aqueous oxidation of the Si-Si bond of Si(AsH2)(SiH3)(OH)-SiH3 (a cluster model of silicon with arsenic) by H2O2, 3 further explicit waters, etchant at 1 mol/L, multistep oxidation by r²SCAN-D4/SMD//B3LYP-D4 (remark: this method missed its lab check; in ωB97M-V/SMD it lies below a neighboring minimum, so is no barrier from that side) → Gibbs energy of the first transition state relative to the separated reactants (Si-O forms and H transfer, 25 °C) 54.0 kJ/mol
F⁻ attack on GeH3-OH with Ge–O bond breaking in aqueous medium, 3 further explicit waters, etchant at 1 mol/L, associative path by PBE0-D3(BJ)/SMD//B3LYP-D4 (remark: this method missed its lab check; no saddle was found, so a constrained structure stands in for it) → Gibbs energy of the first transition state relative to the separated reactants (Ge-F forms, 25 °C) 47.6 kJ/mol, Gibbs energy of the second transition state relative to the separated reactants (Ge-O breaks and H transfer, 25 °C) 82.4 kJ/mol